According to PBEsol, YGe3 (I4/mmm) has a volume of 19.5 Å³/atom.
According to HSE06, CmS2 (P21/m) (-0.8% axial strain in the [001] direction) has a theoretical band gap of 0.00 eV.
At the PBEsol level, Fe5Pt4Ni (P4/mmm) shows a transverse speed of sound in a polycrystal of 2.767 km/s and an elastic Debye temperature of 391.6 K.
At the SCAN level, Sc5GaN6 (C2/m) (biaxial ε_∥ = +1%, (001) plane) shows a theoretical smallest direct gap of 1.726 eV.
At the v2-sregTM level, VPt3Se4Te4 (P3m1) (in the ferromagnetic phase) shows a net magnetic moment of 0.13 μB/atom.
At the HSE06 level, BaPdS2 (Cmcm) (-3% biaxial strain in the (001) plane) shows a volume of 24.8 Å³/atom.
At the r2SCAN level, Zr4Rh4SbAs3 (P-43m) (-1.5% uniaxial strain along [001]) (remark: doubtful) shows a mean electron effective mass of 0.35 m_e.
At the r2SCAN level, Cs4PtO4 (C2/m) (biaxial ε_∥ = +3%, (001) plane) shows a lattice constant a of 10.60 Å, a lattice constant b of 6.915 Å, a lattice constant c of 6.585 Å, a density of 5.740 g/cm³, a mean distance to the nearest neighbour of 2.402 Å and a shortest distance from O to its first shell of neighbours of 1.952 Å.
At the LDA level, TiAu4 (I4/m) shows a density of states within about 0.2 eV of the Fermi level of 0.690 states/eV per atom.
According to PET-MAD-S 1.6 (machine-learned potential), TaNb2VN4 (Pmm2) (at a pressure of 3 GPa) has a volume of 10.2 Å³/atom.
At the r²SCAN+D3(BJ) level, C2HgN2Se2 (P21/c) (-3% uniaxial strain along [010]) shows an energy relative to the unstrained cell of 0.824 meV/atom and a uniaxial stress, positive in tension of -0.435 GPa.
At the HSE06 level, HfTi2Se6 (C2/m) (-2.4% biaxial strain parallel to (001), zero out-of-plane strain) (remark: doubtful) shows a theoretical band gap of 0.28 eV.